Calculated properties

r2SCAN+rVV10 predicts that ZnGaSnSb3 [Imm2] has a G-modulus of 28 GPa and a Young's modulus of elasticity of 72 GPa.

r2SCAN gives a (30-1)-oriented surface of ordered ZnSiSb0.5As1.5 [C2] a surface energy σ of 0.73 J/m².

r2SCAN predicts that the dilute limit of Si doping in Ti6C5 [C2/m] has a silicon heat of solution of 1.68 eV, a solution energy of Si referenced to its chemical potential at saturation of 3.13 eV and a lattice volume change per dissolved silicon atom of 11.3 Å3.

HSEsol predicts that Sr16CaZn7P16 [P1] has a heat of formation of -1.07 eV atom⁻¹.

r2SCAN+rVV10 predicts that RbRu2S2 [I4/mmm] has a magnetic moment per atom of 0.00 Bohr magnetons per atom.

r2SCAN gives a (101)-oriented surface of α-lanthanum sesquisulfide a surface energy σ of 0.66 J/m².

HSE06 predicts that Ba5Ga4Se10 [Fmm2] has a calculated band gap of 2.86 eV.

r2SCAN+rVV10 predicts that YAl3N4 [Cm] has a D_calc of 3.86 g cm⁻³, an energy relative to the most stable decomposition products of 282 meV/atom and a cohesion energy of 5.83 eV atom⁻¹.

r2SCAN gives Ca2Pd5As2 [P4/mmm] a D_calc of 7.80 g cm⁻³, an energy relative to the most stable decomposition products of 46 meV/atom, a cohesion energy of 4.13 eV atom⁻¹ and an electronic density of states at the Fermi level N(E_F) of 0.34 per eV per atom.

HSE06 gives TiVO3 [R3c] a calculated band gap of 1.34 eV.

HSE06 predicts that Sc6TeO12 [R-3] has a calculated band gap of 5.40 eV.

r2SCAN predicts that a (001)-oriented surface of CoGa3 [P4_2/mnm] (NM calculation) has a surface energy σ of 1.18 J/m².

PBEsol against the same mixture relaxed again predicts that MgPd2Sb [Fm-3m] (compare: mixture) has an E(compound) − E(competing-phase mixture) in PBEsol of 0.0 meV/atom.

r2SCAN gives AuAl16Ti7O40 [Fmm2] a volume per atom of 10.2 Å3/atom.

r2SCAN gives Na3Sr3GaP4 [P63mc] a G-modulus of 26 GPa and a Young's modulus of elasticity of 64 GPa.

r2SCANh gives CoIn7Ga8Al16O48 [C2] (remark: the magnetic order is undecided) a largest local moment of 3.07 μ_B and a saturation magnetic polarisation J_s of 0.05 T.

r2SCAN+rVV10 gives 1T-ZrTe2 [P-3m1] a B_0 of 27 GPa.

PBEsol predicts that Zn15Sn16BSb32 [P-4] has a magnetic moment per atom of 0.00 Bohr magnetons per atom.

r2SCAN predicts that a V_O[0] center in RuTaO4 [I4_1md] (O-rich) has an E_form of 4.79 eV.

HSE06 gives hexagonal InGaO3 [P6_3/mmc] a calculated min. direct gap of 3.55 eV and a calculated electronic band gap E_g with SOC included of 3.31 eV. In the lab, InGaO3 (β-Ga2O3 type, C2/m) shows a band gap of 3.3 eV (approximate).

RPBE predicts that a (0001)-oriented surface of Ti2PSe2 [R-3m] has a RPBE adsorption energy of H of 0.90 eV.

r2SCAN predicts that Ag2Au3 [P4/m] has a B_0 of 133 GPa.

r2SCAN+rVV10 predicts that Y4TiSi2O9F6 [Cmcm] has a magnetic moment per atom of 0.00 Bohr magnetons per atom.

r2SCAN gives a (01-15)-oriented surface of Sr4Ti3Nb2O15 [R-3m] a surface energy σ of 1.10 J/m².